First-principles data

| compound | space group | functional | remark | top optical phonon [cm-1] |
|---|---|---|---|---|
| Mg₃Y | Pm3̄m | HSE06 | without LO-TO splitting | 225 |